* TiNiPr2O6 (space group P21/c): r²SCAN+U shear elastic modulus 82 GPa, elastic modulus 212 GPa
* margarosanite (PbCa2Si3O9): DD-RSH-CAM with spin-orbit coupling computed energy band gap 7.10 eV
* TlAs (space group F-43m), (210)-oriented surface: r²SCAN VBM depth below vacuum 4.43 eV
* scandium monotelluride (ScTe) (space group P63/mmc): r²SCAN+rVV10 resistivity–MFP product 30.5 10⁻¹⁶ Ω m², ρ × λ (best axis) 26.7 10⁻¹⁶ Ω m², ρλ along the worst axis 42.5 10⁻¹⁶ Ω m², current spin polarization (I_maj − I_min)/(I_maj + I_min) 0.00 %
* SnGa4Ba4Se12 (space group P-421c): DD-r²SCANH with spin-orbit coupling DD-r²SCANH direct–fundamental gap difference Eg,dir − Eg 0.00 eV
* YRuCu (space group Pnma): r²SCAN shear elastic modulus 35 GPa, elastic modulus 95 GPa
* Zr5HfN6 (space group C2/m): r²SCAN shear elastic modulus 160 GPa, elastic modulus 400 GPa
* Sc3As2Se (space group Immm): r²SCAN, from the Fermi surface average Drude plasma frequency 3.99 eV
* BiSbTeSe2 (space group R3m): HSE06 with spin-orbit coupling where it matters, at 300 K hole density-of-states effective mass (HSE06) 0.60 mₑ
* TiMnBa2O6 (space group Fm-3m): r²SCAN+U ρ 6.38 g/cm3, E_hull (compound itself excluded from the hull) 64 meV/atom
* In2V2O7 (space group Fd-3m): HSE06 computed energy band gap 1.93 eV
* TiHf2O6 (space group Pbcn): r²SCAN+rVV10 pressure derivative of the average refractive index (dn/dP) 1.62 10⁻³ per GPa, maximum stress-optic coefficient 12.48 per TPa, maximum acousto-optic figure of merit M2 for longitudinal waves 1.67 10⁻¹⁵ s³/kg, maximum n⁷p²/(ρv) for Brillouin scattering 52.0 10⁻⁹ m² s/kg
* La3In7 (space group Cmmm): r²SCAN K0 48 GPa
* Hg3GeO4 (space group P1), gap: HSE06, wavelength: 589, thickness: 500: r²SCAN computed EP at the smallest direct gap 0.51 eV
* L21 InPd2Y: r²SCAN ΔEf -0.87 eV per atom
* Ni3Hf3Sb4 (space group I-43d): DD-r²SCANH with spin-orbit coupling DD-r²SCANH direct–fundamental gap difference Eg,dir − Eg 0.19 eV